First-principles data

Within PBEsol ΔSCF on r²SCAN+rVV10 geometries, an O atom (in ClHHfO; bonded to H and Hf) of the adsorbed product of the step (O)2HfCl2* + H2O → (O)2HfCl(OH)* + HCl (earlier: HfCl4 binds at O-H and loses Cl as HCl, then the grafted group loses Cl as HCl to another O-H) on am-SiO2 with a surface OH concentration of 4.1 per nm² (surface coverage 0.69 nm⁻²) (remark: not checked against measurements; one small patch, and a learned potential made the glass; the surface is metastable, as it has a lower form; the product may have lower forms) is found to have a core-level O 1s binding-energy shift (relative to O bonded to 2 H in gaseous H2O) of -1.96 eV.
An O atom (of a hydroxyl; neighbours In at 2.13 Å (which has 6 O), In at 2.13 Å (5 O); H at 0.972 Å; 0.97 Å from the defect) at interstitial H (charge +1; as a hydroxyl; nearest metals In at 2.6 Å, In at 2.7 Å, Zn at 2.8 Å, Zn at 3.0 Å and In at 3.1 Å) in a-InGaZnO4 (low density, 5.53 g/cc) was studied in r2SCAN (remark: such values missed their lab check; a learned potential made the glass), where its quadrupole coupling C_Q of ¹⁷O equals -6.60 MHz and its field-gradient asymmetry η equals 0.82.
Within transition-state theory on RPBE with r²SCAN+rVV10's prefactor, a single Ru atom adsorbed on a pseudomorphic Rh single layer on Ru(0001) (remark: not checked against measurements; the added element's arrangement is assumed) is found to have a rate per path of hopping in the easiest direction (25 °C) of 6.2e+08 s⁻¹, a rate per path of hopping in the easiest direction (100 °C) of 3.2e+09 s⁻¹, a rate per path of hopping in the easiest direction (250 °C) of 2e+10 s⁻¹ and a rate per path of hopping in the easiest direction (400 °C) of 5.6e+10 s⁻¹.
Within harmonic transition-state theory on rev-vdW-DF2, the reaction MoF6* → MoF5* + F* on Mo(110) precovered with 10.7 NH per nm² (1.12 nm² cell) (remark: this method missed its lab check on clean surfaces' barriers; any barrier to entering the layer is left out; DFT didn't follow the whole path; may be too fast, as any rise to the separated fragments isn't counted) is found to have a log10 of the reaction probability per collision from the gas (300 °C, if the layer doesn't block it) of 0.0.